Calculated properties

HSE06 ΔSCF on r2SCAN+rVV10 geometries run on α-cristobalite SiO2(101) with 4.9 single silanols per nm², O atom (in C7H9O3Ru; bonded to O and C; one of 2 alike) of the adsorbed product of the step O-Ru(EtCp)* + O3 → O-Ru(EtCpO3)* (earlier: Ru(EtCp)(dmpd) binds at O-H and loses dmpd as Hdmpd; dmpd = 2,4-dimethylpentadienyl), coverage 0.61 per nm² (remark: its lab check passed, but had no case like this; the product may have lower forms; less sure, as electrons probably drifted into a level that the hole pulls down) finished: core-level O 1s binding energy (from the vacuum level of the adsorbate-free surface, calibrated to one measured line) = 539.25 eV, core-level O 1s binding-energy shift (relative to the substrate's own line) = 1.30 eV
r2SCAN ΔSCF on r2SCAN+rVV10 geometries run on hydroxylated m-HfO₂(001) slab with 7.6 bridge-bonded OH per nm² of surface, surface O atom (bonded to 2 Hf, and to Zr of the adsorbate; 0.1 Å below the adsorbate-free surface's top heavy atom; one of 2 alike) beside reacted ZrCp(NMe2)3 (turned into C11H24N3Zr (with H from the slab, on Hf and O)), θ = 0.95 nm⁻² (remark: its lab check passed, but had no case like this; other products may be lower) finished: core-level O 1s binding energy (from the vacuum level of the adsorbate-free surface, calibrated to one measured line) = 534.78 eV, core-level O 1s binding-energy shift (relative to the substrate's own line) = -0.52 eV, initial-state part of the O 1s shift (relative to the substrate's own line) = -0.38 eV, final-state (screening) part of the O 1s shift (relative to the substrate's own line) = -0.14 eV
HSE06 ΔSCF on r2SCAN+rVV10 geometries run on hydroxyl-covered β-Ga₂O₃(010) slab with 5.8 terminal and 5.8 bridging OH per nm² of surface, surface O atom (bonded to H and Ga, and to Zr of the adsorbate; 0.3 Å below the adsorbate-free surface's top heavy atom) beside the adsorbed product of the step O-H* + Zr(NMe2)4 → O-Zr(NMe2)3* + HNMe2, θ = 0.73 nm⁻² (remark: its lab check passed, but had no case like this; the product may have lower forms) finished: core-level O 1s binding energy (from the vacuum level of the adsorbate-free surface, calibrated to one measured line) = 537.09 eV, core-level O 1s binding-energy shift (relative to the substrate's own line) = 1.34 eV
HSE06 ΔSCF on r2SCAN+rVV10 geometries run on hydroxylated α-Al2O3(0001), with 15.3 bridging OH per nm², surface O atom (bonded to 2 Al, and to Ga of the adsorbate; level with the adsorbate-free surface's top heavy atom; one of 2 alike) beside the adsorbed product of the step O-H* + O-GaEt2* → (O)2GaEt* + C2H6 (earlier: GaEt3 binds at O-H and loses Et as C2H6), coverage 0.73 per nm² (remark: its lab check passed, but had no case like this; the product may have lower forms) finished: core-level O 1s binding energy (from the vacuum level of the adsorbate-free surface, calibrated to one measured line) = 533.77 eV, core-level O 1s binding-energy shift (relative to the substrate's own line) = -0.39 eV
HSE06 ΔSCF on r2SCAN+rVV10 geometries run on bare rutile-phase TiO₂ (110) substrate, surface O atom (bonded to 2 Ti, and to Si of the adsorbate; 0.1 Å above the adsorbate-free surface's top heavy atom) beside the adsorbed product of the step SiH3(NiPr2) → SiH3* + NiPr2*, θ = 0.87 nm⁻² (remark: its lab check passed, but had no case like this; the product may have lower forms) finished: core-level O 1s binding energy (from the vacuum level of the adsorbate-free surface, calibrated to one measured line) = 536.89 eV, core-level O 1s binding-energy shift (relative to the substrate's own line) = 0.75 eV
RPBE ΔSCF on r2SCAN+rVV10 geometries run on Ru(0001) with one hcp-bound O atom per four top-layer Ru atoms (2×2 periodicity), surface O atom (bonded to Ru, and to Si of the adsorbate; 0.8 Å above the adsorbate-free surface's top heavy atom) beside reacted SiH2(NHtBu)2 (split into C8H20N2Si (on O and Ru) and 2 × H (on Ru)), θ = 0.57 nm⁻² (remark: its lab check passed, but had no case like this; other products may be lower) finished: core-level O 1s binding energy (from the Fermi level, calibrated to one measured line) = 529.30 eV
r2SCAN ΔSCF on r2SCAN+rVV10 geometries run on bare, unpassivated (100) TiN, O atom (bonded to W, and to Ti of the surface) of intact adsorbed WOCl4, θ = 0.86 nm⁻² (remark: its lab check passed, but had no case like this) finished: core-level O 1s binding energy (from the Fermi level, calibrated to one measured line) = 530.18 eV
PBEsol ΔSCF on r2SCAN+rVV10 geometries run on NH₂- and NH-covered beta-phase Si₃N₄(0001) (6.0 and 6.0 per nm², respectively), O atom (in C5CrO5; bonded to C; 5.1 Å above the adsorbate-free surface's top heavy atom) of the adsorbed product of the step Cr(CO)6 → Cr(CO)5* + CO, θ = 0.67 nm⁻² (remark: its lab check passed, but had no case like this; the product may have lower forms) finished: core-level O 1s binding energy (from the vacuum level of the adsorbate-free surface, calibrated to one measured line) = 536.80 eV
HSE06 ΔSCF on r2SCAN+rVV10 geometries run on bare, unpassivated (100) MgO, surface O atom (bonded to 4 Mg, and to Si of the adsorbate; 0.6 Å above the adsorbate-free surface's top heavy atom) beside intact adsorbed SiHCl3, θ = 0.71 nm⁻² (remark: its lab check passed, but had no case like this; a bond of the surface opens) finished: core-level O 1s binding energy (from the vacuum level of the adsorbate-free surface, calibrated to one measured line) = 535.82 eV, core-level O 1s binding-energy shift (relative to the substrate's own line) = 2.13 eV
RPBE ΔSCF on r2SCAN+rVV10 geometries run on pristine Co(0001), O atom (bonded to C, and to 3 Co of the surface) of intact adsorbed butanal, θ = 1.19 nm⁻² (remark: its lab check passed, but had no case like this) finished: core-level O 1s binding energy (from the Fermi level, calibrated to one measured line) = 531.41 eV
PBEsol ΔSCF on r2SCAN+rVV10 geometries run on bare, unpassivated (110) GaAs, O atom (bonded to C; one of 2 alike) of intact adsorbed CoCp(CO)2, θ = 0.74 nm⁻² (remark: its lab check passed, but had no case like this; less sure, as electrons probably drifted into a level that the hole pulls down) finished: core-level O 1s binding energy (from the vacuum level of the adsorbate-free surface, calibrated to one measured line) = 538.62 eV
r2SCAN ΔSCF on r2SCAN+rVV10 geometries run on hydroxyl-terminated wurtzite ZnO(0001) with bridging OH at a surface density of 5.6 nm⁻², surface O atom (bonded to H and 2 Zn; accepting an H bond from O; 0.2 Å above the adsorbate-free surface's top heavy atom) beside the adsorbed product of the step O-InEt2* + H2O → O-InEt(OH)* + C2H6 (earlier: InEt3 binds at O-H and loses Et as C2H6), θ = 0.92 nm⁻² (remark: its lab check passed, but had no case like this; the slab has an unscreened polarization field; the slab's own field lowers the top's lines by roughly 0.2 eV against the substrate's; the product may have lower forms) finished: core-level O 1s binding energy (from the vacuum level of the adsorbate-free surface, calibrated to one measured line) = 534.52 eV, core-level O 1s binding-energy shift (relative to the substrate's own line) = 1.25 eV, initial-state part of the O 1s shift (relative to the substrate's own line) = 0.23 eV
RPBE ΔSCF on r2SCAN+rVV10 geometries run on half-monolayer (2×1) phase of O in triply coordinated sites on W(110), surface O atom (bonded to 3 W, and to Si of the adsorbate; 0.3 Å above the adsorbate-free surface's top heavy atom) beside the adsorbed product of the step SiMe3(NMe2) → SiMe3* + NMe2*, θ = 0.88 nm⁻² (remark: its lab check passed, but had no case like this; the product may have lower forms) finished: core-level O 1s binding energy (from the Fermi level, calibrated to one measured line) = 531.73 eV
r2SCAN ΔSCF on r2SCAN+rVV10 geometries run on bixbyite (Ia-3) In₂O₃ with a hydroxylated (111) face carrying bridging OH at an areal density of 3.4 nm⁻², surface O atom (bonded to H and 2 In; donating an H bond to O; 0.6 Å below the adsorbate-free surface's top heavy atom) beside reacted SiMe3Cl (split into C3H9Si (on O) and Cl (on In)), θ = 0.56 nm⁻² (remark: its lab check passed, but had no case like this; other products may be lower) finished: core-level O 1s binding energy (from the vacuum level of the adsorbate-free surface, calibrated to one measured line) = 534.93 eV, core-level O 1s binding-energy shift (relative to the substrate's own line) = 1.06 eV, initial-state part of the O 1s shift (relative to the substrate's own line) = 0.32 eV, final-state (screening) part of the O 1s shift (relative to the substrate's own line) = 0.74 eV
LAK ΔSCF on r2SCAN geometries run on W(110)/m-HfO₂(010)/W(110) stack with 5.6 extra O atoms per nm², O atom (bonded to 2 W at 2.04 to 2.11 Å and 1 Hf at 2.05 Å; 3.6 Å from the defect's centre; 1.6 Å into the monoclinic HfO2(010) from the electrode's outer plane) at H on O's site (1.8 Å into the monoclinic HfO2(010) from the electrode's outer plane) in a stack (remark: atoms' shifts narrowly missed their lab check; one small model of the interface; includes a wider rearrangement of the stack; the oxide's binding energies are probably too high) finished: core-level O 1s binding energy (from the Fermi level, calibrated to one measured line) = 530.20 eV
r2SCAN ΔSCF on r2SCAN+rVV10 geometries run on hydroxylated hexagonal La₂O₃(0001) (10.0 OH/nm²), surface O atom (bonded to 5 La; 3.2 Å below the adsorbate-free surface's top heavy atom) beside the adsorbed product of the step O-H* + O-Hf(C5H5)(NMe2)2* → (O)2Hf(C5H5)(NMe2)* + HNMe2 (earlier: HfCp(NMe2)3 binds at O-H and loses NMe2 as HNMe2), θ = 0.83 nm⁻² (remark: its lab check passed, but had no case like this; one of several forms of this termination; the surface is metastable, as it has a lower form; the product may have lower forms; a little less sure, as it converged slowly) finished: core-level O 1s binding energy (from the vacuum level of the adsorbate-free surface, calibrated to one measured line) = 531.72 eV